## 4H-carborundum, Ru at an interstitial site, net spin 1 μB at charge +1 and 0 μB at charge 0, in a metastable form at charge 0
hybrid DFT (HSE06) results
remark: one charge is never the lowest (negative U); a lower electronic state was found; such values missed their lab check
luminescence band width at 0 K for capture of a hole by the defect with charge 0: 0.36 eV

## diamond cubic elemental silicon, substitutional Au dopant paired with C at an interstitial site, net spin 2 μB at charge +1 and 1 μB at charge 0
HISS results
remark: the same atoms are lower as another defect; the spin is unsure; such values missed their lab check
luminescence band width at 0 K for capture of an electron by the defect with charge +1: 0.10 eV

## α-aluminum(III) oxide (space group R-3c), Mn substitutional on Al, net spin 4 μB at charge 0 and 5 μB at charge -1
DFT (r2SCAN) results
remark: such values missed their lab check
luminescence band width at 0 K for capture of an electron by the defect with charge 0: 0.77 eV
luminescence band width at 0 K for capture of a hole by the defect with charge -1: 0.70 eV

## wurtzite gallium mononitride, Si substitutional on Ga paired with a vacancy on the Ga sublattice, net spin 1 μB at charge +1 and 2 μB at charge 0
DD-r2SCAN results
remark: the spin is unsure; may be a broken-symmetry spin state; such values missed their lab check
luminescence band width at 0 K for capture of a hole by the defect with charge 0: 0.41 eV

## wurtzite AlN (space group P63mc), Li on Al's site, net spin 1 μB at charge -1 and 0 μB at charge -2
DD-r2SCAN results
remark: such values missed their lab check
luminescence band width at 0 K for capture of an electron by the defect with charge -1: 0.64 eV
luminescence band width at 0 K for capture of a hole by the defect with charge -2: 0.56 eV

## rutile titanium(IV) oxide (space group P4_2/mnm), Ir substitutional on Ti, net spin 2 μB at charge +3 and 3 μB at charge +2
hybrid DFT (HSE06) results
remark: the spin is unsure; depends on the cell's size; such values missed their lab check
luminescence band width at 0 K for capture of an electron by the defect with charge +3: 0.47 eV

## monoclinic gallium sesquioxide, P substitutional on O, on the O site with 3 Ga neighbours at a mean 1.87 Å, net spin 1 μB at charge +2 and 0 μB at charge +1, in a metastable form at charge +2
DD-r2SCAN results
remark: one charge is never the lowest (negative U); such values missed their lab check
luminescence band width at 0 K for capture of an electron by the defect with charge +2: 0.58 eV

## diamond (carbon), substitutional Na dopant, net spin 0 μB at charge +1 and 1 μB at charge 0, in a metastable form at charge 0
DD-r2SCAN results
remark: the spin is unsure; may be a broken-symmetry spin state; such values missed their lab check
luminescence band width at 0 K for capture of an electron by the defect with charge +1: 0.10 eV
luminescence band width at 0 K for capture of a hole by the defect with charge 0: 0.22 eV